## Sc7Ru2Te2 (Imm2), temperature: 300
Boltzmann equation in PBEsol results
mean relative phonon linewidth at 300 K (BTE, PBEsol): 2.02 %
relative contribution of phonon coherences to the lattice thermal conductivity at 300 K (BTE, PBEsol): 8.56 %

## NaLa4S5 (I4/m), temperature: 300
Boltzmann equation in PBEsol results
mean relative phonon linewidth at 300 K (BTE, PBEsol): 1.44 %
relative contribution of phonon coherences to the lattice thermal conductivity at 300 K (BTE, PBEsol): 0.45 %

## sodalite-type Al6Ca4O12Te, temperature: 300
Boltzmann equation in PBEsol results
mean relative phonon linewidth at 300 K (BTE, PBEsol): 2.98 %

## rock salt PbS, temperature: 300
Boltzmann equation in PBEsol results
mean relative phonon linewidth at 300 K (BTE, PBEsol): 10.01 %

## In2Ag2Te3Se (No. 5), temperature: 300
Boltzmann equation in PBEsol results
mean relative phonon linewidth at 300 K (BTE, PBEsol): 4.65 %
relative contribution of phonon coherences to the lattice thermal conductivity at 300 K (BTE, PBEsol): 4.20 %

## Gd2Cl3 (C2/m), temperature: 300
Boltzmann equation in PBEsol results
mean relative phonon linewidth at 300 K (BTE, PBEsol): 1.43 %
relative contribution of phonon coherences to the lattice thermal conductivity at 300 K (BTE, PBEsol): 2.64 %

## NpLi4O5 (No. 87), temperature: 300
Boltzmann equation in PBEsol results
mean relative phonon linewidth at 300 K (BTE, PBEsol): 7.24 %
relative contribution of phonon coherences to the lattice thermal conductivity at 300 K (BTE, PBEsol): 12.46 %

## Ga2Sr3O6 (No. 60), temperature: 300
Boltzmann equation in PBEsol results
mean relative phonon linewidth at 300 K (BTE, PBEsol): 8.16 %

## Ga2Sc4O (No. 139), temperature: 300, grain: 20
Boltzmann equation in PBEsol results
mean relative phonon linewidth at 300 K (BTE, PBEsol): 1.09 %
relative contribution of phonon coherences to the lattice thermal conductivity at 300 K (BTE, PBEsol): 2.19 %

## Ba6ThO8 (Fm-3m), temperature: 300, grain: 20
Boltzmann equation in PBEsol results
mean relative phonon linewidth at 300 K (BTE, PBEsol): 10.85 %